{"compound": "gaseous (CF3)2CO⁺", "system": "doublet, cation of: hexafluoroacetone", "method": "ωB97X-D3(BJ)", "highest carbon atomic spin population (Hirshfeld)": 0.13, "Hirshfeld spin density on O": 0.41}
{"compound": "CH3C(CH2)(CH3)N adsorbed on Mo(110) precovered with 7.1 Cl per nm²", "system": "1.12 nm² cell", "method": "rev-vdW-DF2", "remark": "the layer rearranges into a higher form than its reference, and a lower one may exist", "shortest C–Mo bond length between adsorbate and surface [Å]": 2.25, "shortest N–Mo bond length between adsorbate and surface [Å]": 2.08, "longest C-C bond length in the adsorbate [Å]": 1.55, "C–N bond length in the adsorbate [Å]": 1.51}
{"compound": "the reaction Ir(acac)2* → Ir(CH3C(O)CC(CH3)O)(acac)* + H* on Ir(111)", "system": "acac: acetylacetonate", "method": "optB88-vdW//rev-vdW-DF2", "remark": "the same calculation in rev-vdW-DF2 missed its lab check", "intrinsic activation energy of the surface step, from the adsorbed reactant [eV]": 0.87}
{"compound": "an isolated pair of neutral Li and Se atoms", "system": "lowest electronic state found, relative to the separate atoms", "method": "scalar-relativistic CCSD(T)", "remark": "not checked against measurements", "interatomic potential energy U(r) at r = 0.8 Å [eV]": 52.66, "interatomic potential energy U(r) at r = 0.9 Å [eV]": 34.42, "interatomic potential energy U(r) at r = 1 Å [eV]": 23.29, "interatomic potential energy U(r) at r = 1.1 Å [eV]": 15.80, "interatomic potential energy U(r) at r = 1.2 Å [eV]": 10.40, "interatomic potential energy U(r) at r = 1.3 Å [eV]": 6.473}
{"compound": "transition state of the gas-phase ligand exchange Ir(hfac)(CO)2 + AlH3 → IrH(CO)2 + AlH2(hfac)", "system": "singlet path, step 1 of 2; hfac: hexafluoroacetylacetonate", "method": "ωB97X-D3(BJ)", "Al-O internuclear distance for the bond formed in going from reactants to products [Å]": 2.51, "Al–O Mayer BO (bond made in the reaction)": 0.11}
{"compound": "a-InGaO (In:Ga = 1:1)", "system": "O atom (bonded to 2 In and 1 Ga; 3.73 Å from the defect) at an O vacancy holding one H (charge -1; as H on metal; the missing O was bonded to 3 In and 1 Ga; nearest metals Ga at 1.7 Å, In at 1.8 Å, In at 2.5 Å, Ga at 3.6 Å and Ga at 3.7 Å)", "method": "r2SCAN", "remark": "such values missed their lab check; a learned potential made the glass; metals trap two of the electrons, and in HSE06 such forms are almost never as stable as charge +1", "NQCC C_Q for ¹⁷O [MHz]": 3.78, "asymmetry ηQ of the quadrupole coupling tensor": 0.34}
{"compound": "(111)-oriented silicon passivated with one hydrogen atom on each topmost atom", "system": "ordered monolayer of the alkyne C12H5F17 (Si-H* + R-C≡CH → Si-CH=CHR*, R = 1H,1H,2H,2H-perfluorodecyl), 2.23 molecules per nm², 2 per cell", "method": "rev-vdW-DF2", "remark": "this kind of calculation missed its lab check", "d_SAM (top uncoated-surface atom to top adsorbate atom, excl. H) [Å]": 11.8}
{"compound": "pseudomorphically strained Re thin film on an adsorbate-free ZrN(100) substrate", "method": "r²SCAN+rVV10", "lattice mismatch strain of the film against bcc (100) at the same volume per atom (positive if the film is stretched) [%]": 5.1}
{"compound": "reaction PtBr3(g) → PtBr2(g) + Br(g)", "method": "ωB97M-V//ωB97X-D3(BJ)", "remark": "not checked against measurements", "BDE(0 K) [eV]": 1.45}
{"compound": "gas-phase ion-pair formation e⁻ + SiPh(OMe)2 → SiPh(OMe)⁺ + OCH3⁻ + e⁻", "method": "r²SCAN-D4//ωB97X-D3(BJ)", "remark": "not checked against measurements", "thermochemical threshold Eth(0 K) [eV]": 9.31}
{"compound": "amorphous Al2O3 with 7.2 OH per nm²", "system": "reaction O-H* + Hf(OtBu)4 → O-Hf(OtBu)3* + tBuOH (Hf(OtBu)4 = tetrakis(tert-butoxo)hafnium), 2.22 nm² cell", "method": "ωB97M-V//r²SCAN+rVV10", "remark": "not checked against measurements; one patch of a glass that a learned potential made; other bonds change too; the slab has a lower form", "E(adsorbed products) − E(separated reactants) [eV]": -2.57, "ΔE, separated reactants → separated products [eV]": -1.72, "desorption energy of the gaseous by-product [eV]": 0.86}
{"compound": "holes self-trapped as a peroxide in the +2 charge state in amorphous indium gallium oxide (In:Ga atomic ratio 1:2)", "system": "on atoms within a few Å of an O site at the top of the valence band, originally bonded to In at 2.02 Å, In at 2.08 Å, In at 2.12 Å", "method": "HSE06", "remark": "a learned potential made the glass; not checked against measurements, and a related check on crystals missed; one site in one model", "trap depth Ec − Et (0/+2) [eV]": 1.91, "trap level Et − Ev (0/+2) [eV]": 1.05}
{"compound": "gas-phase dissociative electron attachment e⁻ + ZrCl2(NEtMe) → ZrCl2 + NEtMe⁻", "method": "B2GP-PLYP-D3(BJ)//ωB97X-D3(BJ)", "remark": "not checked against measurements", "thermochemical threshold Eth(0 K) [eV]": 3.65}
{"compound": "Cl_O in amorphous In-Ga oxide (In:Ga = 3:1)", "system": "at an O site originally bonded to Ga at 1.89 Å, Ga at 1.98 Å, In at 2.15 Å, In at 2.45 Å, Fermi level at the conduction band minimum, against ½Cl2 and ½O2", "method": "HSE06", "remark": "a learned potential made the glass; not checked against measurements; one site in one model", "E^f (q = +1) [eV]": 2.08}
{"compound": "Al adatom on the Al/Cu-terminated (20-1) surface of C2/m CuAl", "system": "ideal cut, cell with β = 125°", "method": "r²SCAN + transition-state theory with r²SCAN vibrations", "remark": "this method missed its lab check on pure metals' adatoms; another, rearranged cut of this plane is lower; this ideal face wouldn't be stable in equilibrium", "base-10 logarithm of the defect diffusion coefficient (cm²/s) parallel to [0-10] at 300 °C": -8.7}
{"compound": "a-Ga2O3", "system": "O atom (bonded to 3 Ga; 2.56 Å from the defect) at interstitial H (charge -1; as H on metal; nearest metals Ga at 1.5 Å, Ga at 2.3 Å, Ga at 3.0 Å, Ga at 3.4 Å and Ga at 3.5 Å)", "method": "HSE06 on r²SCAN geometries", "remark": "such values missed their lab check; a learned potential made the glass; usually not the lowest form at this charge; includes a lasting rearrangement of the glass", "NQCC C_Q for ¹⁷O [MHz]": 6.95}
{"compound": "perovskite SrTiO3/SrHfO3 (111) superlattice", "system": "2 and 2 cation planes in turn, stress-free, space group Pc, pseudocubic axes a ≤ b ≤ c", "method": "r²SCAN+rVV10", "remark": "not checked against measurements; omits the quantum motion that keeps real SrTiO3 non-polar", "mean polar displacement Δ_Ti along a [Å]": 0.017, "b component of the average Ti polar displacement [Å]": 0.006, "average c-axis polar displacement of titanium atoms [Å]": 0.006, "ionic contribution to the polarization based on formal charges [μC/cm2]": 0.5}
{"compound": "gas-phase ion-pair formation e⁻ + SbMe2(NHMe) → SbMe(NHMe)⁺ + CH3⁻ + e⁻", "method": "ωB97M-V//ωB97X-D3(BJ)", "remark": "not checked against measurements", "thermochemical threshold Eth(0 K) [eV]": 8.97}
{"compound": "yttrium-doped TiO2 anatase (2 Y in place of titanium and 1 vacant oxygen site in 12 formula units)", "system": "lowest arrangement found, stress-free, space group P1, the ideal anatase cell's axes a ≤ b", "method": "LDA", "remark": "the same calculation in r2SCAN+rVV10 missed its lab check; the cell is polar, so this may be a frozen ferroelectric's response", "soft-mode frequency (E ∥ a) [1/cm]": 272, "frequency of the soft mode polarized along b [1/cm]": 90, "soft TO mode frequency for E ∥ c [1/cm]": 373, "proportion of the ionic dielectric response along a arising from the soft phonon": 0.12, "Δε_soft/ε_ion along b": 0.22, "soft-mode fraction of the ionic dielectric constant along c": 0.10}
{"compound": "m-HfO2(-111) chlorinated to 9.2 Cl per nm²", "system": "reaction Hf(CH3CN)* + CH3CN(g) → Hf(CH3CN)2* at a top Hf atom (originally bonded to 4 O and 3 Cl), 1.31 nm² cell", "method": "RPBE//r²SCAN+rVV10", "remark": "not checked against measurements; a state may be metastable; includes the strain of a crowded layer; may include a rearrangement of the surface", "reaction energy of ligand uptake [eV]": -0.44}
{"compound": "perovskite SrTiO3 supercell of 4 formula units with 1 Sr replaced by Bi and another 1 by Li", "system": "lowest arrangement found, stress-free, space group Pm, pseudocubic axes a ≤ b ≤ c, single domain at 0 K and fixed strain", "method": "LDA", "remark": "the same calculation in r2SCAN+rVV10 missed its lab check; the cell is polar, so this may be a frozen ferroelectric's response; omits the quantum motion that keeps real SrTiO3 non-polar", "a-axis relative permittivity between −1 and +1 MV/cm": 96.9, "induced dipole moment per unit volume along a at 1 MV/cm [μC/cm2]": 8.49, "stored energy density at 1 MV/cm along a [J/cm³]": 4.22}
{"compound": "cubic La4 Rh3", "space_group": "I-43d", "system": "r2SCAN structure", "method": "r²SCAN + Boltzmann transport with a constant mean free path", "remark": "this method missed its lab check; the bands' parts of the mean Hall coefficient nearly cancel, so unequal scattering could change even its sign", "apparent carrier concentration from the magnitude of the mean Hall coefficient at 295 K [×10²² cm⁻³]": 4.03, "carrier Hall mobility normalised to a mean free path of 1 nm at 295 K [cm² V⁻¹ s⁻¹]": 0.615}
{"compound": "O-precovered Ru(0001) (0.25 ML, hcp sites, 2×2)", "system": "surface Ru atom (bonded to H and 9 Ru; 1.2 Å below the adsorbate-free surface's top heavy atom) beside intact adsorbed HexSH, coverage 0.99 per nm²", "method": "PBEsol ΔSCF on r²SCAN+rVV10 geometries", "remark": "its lab check passed, but had no case like this", "Ru 3d5/2 core-level binding energy relative to EF (calibrated against one experimental peak) [eV]": 279.60, "XPS chemical shift of Ru 3d5/2 from the substrate component [eV]": -0.39}
{"compound": "Ti3AlC(001)/a-HfO2/Ti3AlC(001) stack", "system": "Ti atom (bonded to 2 O at 2.02 to 2.54 Å, 1 C at 2.14 Å and 3 Al at 2.76 to 3.12 Å; in the electrode's outer plane) in a stack", "method": "r2SCAN", "remark": "one small model of the interface; the stack's own moments are left out", "Bader charge on Ti in the ground state [e]": 1.38}